{"compound": "Co2NiIrAl4", "space_group": "R-3m", "method": "r²SCAN", "mean Bader basin volume V_Bader of Co [Å³]": 16.0, "mean Bader basin volume V_Bader of Ni [Å³]": 18.3, "mean Bader basin volume V_Bader of Ir [Å³]": 27.1, "mean Bader basin volume V_Bader of Al [Å³]": 5.1}